Computed values

With r2SCAN+rVV10 shifted to the HSE06 gap, we obtain for C4H12CuN2O4 (space group P2_1/c) a 589 nm refractive index for polarization 12° off the c-axis of 1.53, a RI at 589 nm (along b) of 1.64 and an index of refraction at 589 nm along a principal axis tilted 28° from a of 1.65.
Calculations on Y3WB7 (space group Cmcm) with DFT-r2SCAN yield an elastic modulus c44 of 168 GPa, an elastic modulus c55 of 192 GPa and an elastic modulus c66 of 164 GPa.